First-principles data

Q: What does r²SCAN give for Co₃FeZr₄ [I4/mmm, No. 139]?
A: The density of states within about 0.4 eV of the Fermi level is 0.553 states/eV per atom, the spin polarisation near the Fermi level is 44.13 % and the largest spin moment on one atom is 1.514 μB.

Task: estimate the SevenNet-0+D3(BJ) (machine-learned potential) result for a neutral vacant Se site in Cd₄MnSe₄Te [I4̄, No. 82] (30-atom cell, from the pure elements).
Answer: formation energy 2.8 eV

Task: estimate the rev-vdW-DF2 result for S₃Sn₂TaTe₃ [Cm, No. 8].
Answer: volume 27 Å³ per atom

Task: estimate the PET-OMat-S (machine-learned potential) result for As on a lattice site in Si [Ia3̄, No. 206] (1 in 64).
Answer: substitution energy 0.2 eV

Task: estimate the r²SCAN result for the (010) surface of Li2BrI [Cm] (4.3 Å film).
Answer: electron affinity 1.7 eV

Task: estimate the r2SCAN+SOC result for a substitutional In impurity at the Hg site in CdHgS₃Zn [P2₁, No. 4] (1 in 6) (remark: doubtful: it includes the strain energy of another functional's geometry).
Answer: substitution energy -0.1 eV

Q: What does SOGGA give for a neutral Pt antisite on the Al site (site 1 of 5) in Al₁₀Cu₂Pt₃ [C2/m, No. 12] (45-atom cell, from the pure elements) (remark: doubtful: it includes the strain energy of another functional's geometry)?
A: The formation energy is 1.1 eV.

Task: estimate the r²SCAN result for a (101̄0)-oriented surface of AuCaSb [P6₃mc, No. 186] (12.1 Å film).
Answer: electron affinity 3.8 eV

Q: What does PET-MAD-S 1.6 (machine-learned potential) give for Mg on a lattice site in rhombohedral Sb [R3̄m, No. 166] (1 in 32)?
A: The substitution energy is -0.2 eV.

Q: What does r²SCAN give for In₄O₉Y₂ [Cm, No. 8]?
A: The volume is 13 Å³ per atom.

Q: What does EAM (force field) give for the (11-20) surface of Ti2PtCuAl2 [P-6m2] (6.5 Å film)?
A: The surface energy is 1.3 J/m².

Q: What does BEEF-vdW give for Zr5Ru [P4/mmm]?
A: The density of states within about 0.4 eV of the Fermi level is 1.167 states/eV per atom.

Task: estimate the r2SCAN+rVV10 result for a sheet of WMoTe4 [Cmm2] (2 layers).
Answer: hole mass (harmonic mean over directions) 0.495 m_e

Q: What does r²SCAN give for Ge₂RuZr₂ [P4/mbm, No. 127]?
A: The lattice constant a is 6.474 Å and the lattice constant c is 4.169 Å.

Task: estimate the GGA-PBEsol result for the (001) surface of Li2SnF6 [P42/mnm] (13.8 Å film).
Answer: electron affinity 3.4 eV

Task: estimate the HSE06 result for a substitutional S impurity at the B site in AlB2-type B₂Mn (1 in 16).
Answer: density of states within about 0.4 eV of the Fermi level 0.201 states/eV per atom and largest spin moment on one atom 3.981 μB

Task: estimate the PBEsol+DMFT result for a substitutional vanadium impurity at the Si site in Fe₃Si [Fm3̄m, No. 225] (1 in 8).
Answer: largest lasting moment of a d shell in the paramagnet 2.383 μB and largest instantaneous moment of a d shell 2.633 μB

Task: estimate the PET-OMAD-S (machine-learned potential) result for InLi₄Sc₃Te₈ [C2/m, No. 12].
Answer: shear modulus (Hill average) 24.15 GPa, Young's modulus (Hill average) 61.00 GPa, highest zone-centre vibration of the computed cell 316.9 cm⁻¹, energy of mixing from LiScTe2 and LiInTe2 in the Pnnm structure 7.591 meV/atom, Poisson's ratio (Hill average) 0.263 and longitudinal speed of sound in a polycrystal 3.741 km/s

Q: What does r²SCAN give for a substitutional Zr impurity at the Y site (next to 3 S, 1 Se and 2 Si) in S₂SeSiY₄ [P2/m, No. 10] (1 in 16)?
A: The lattice constant a is 6.901 Å, the lattice constant b is 3.992 Å, the lattice constant c is 6.980 Å, the mean distance from the doped site to its 6 nearest neighbours is 2.779 Å and the change in volume per atom is -1.134 %.

Q: What does r²SCAN give for CN₃Nb₂V₂ [P3m1, No. 156]?
A: The lattice constant a is 2.906 Å and the lattice constant c is 10.64 Å.

Q: What does r²SCAN give for Cl substituting for O in LaNiO2 [P4/mmm] (1 in 16)?
A: The lattice constant a is 3.997 Å, the lattice constant c is 3.398 Å, the mean distance from the doped site to its 2 nearest neighbours is 2.117 Å and the change in volume per atom is 3.294 %.

Task: estimate the MACE-MPA-0 (machine-learned potential) result for C₂SiTi₆ [P6̄, No. 174].
Answer: bulk modulus 147 GPa

Task: estimate the PBEsol+SOC result for a substitutional Cr impurity at the Zn site in sphalerite (SZn) (1 in 16).
Answer: net spin moment of the cell 4 μB, largest spin moment on one atom 3.449 μB and largest orbital moment on one atom, in size 0.114 μB

Task: estimate the r²SCAN result for the (10-10) surface of ReO3 [P6/mmm] (6.2 Å film).
Answer: work function 6.5 eV
When ReO3 (Pm-3m) is measured, the work function is 6.75 eV (polycrystalline thin film).

Q: What does PET-OMAD-S (machine-learned potential) give for a substitutional Ta impurity at the vanadium site (site 1 of 3) in NbNiV [Amm2, No. 38] (1 in 12)?
A: The substitution energy is 0.6 eV.

Q: What does LDA give for C₂F₂N₂SSeSn₂ [Pmn2₁, No. 31]?
A: The calculated band gap is 2.4 eV.

Task: estimate the rVV10 result for Al₂Au₂Y [I4/mmm, No. 139] (remark: doubtful: it includes the strain energy of another functional's geometry).
Answer: formation energy -0.7 eV per atom

Q: What does r²SCAN give for a (010)-oriented surface of InScSe₃Zn [P2₁/m, No. 11] (3.9 Å film)?
A: The calculated smallest direct gap is 2.387 eV.

Q: What does GGA-PBEsol give for a slab cut parallel to the (110) plane of AuPd₂Zn (about 9 Å thick, with Mg for the outermost Au)?
A: The mean distance to the nearest neighbour is 2.628 Å, the height between the outermost atoms is 7.260 Å and the distance from a replaced site to the nearest atom of the rest of the film is 2.701 Å.

Q: What does GGA-PBEsol give for BaSrScTiO6 [F-43m] (remark: doubtful: the cell and its end members may not have kept one structure)?
A: The energy of mixing from Ba2ScTiO6 and Sr2ScTiO6 in the Fm-3m structure is 4.843 meV/atom.

Q: What does GGA-PBEsol give for Co₅IrRu₄ [P3m1, No. 156]?
A: The density of states within about 0.4 eV of the Fermi level is 1.018 states/eV per atom, the spin polarisation near the Fermi level is -21.50 %, the shear modulus (Hill average) is 147.7 GPa, the Young's modulus (Hill average) is 377.2 GPa, the elastic constant C11 is 514.0 GPa and the elastic constant C12 is 189.2 GPa.

Task: estimate the HSE06 result for a neutral vacant C site in CInNbTa [P6̄m2, No. 187] (32-atom cell, from the pure elements) (remark: doubtful: it includes the strain energy of another functional's geometry).
Answer: formation energy 2.5 eV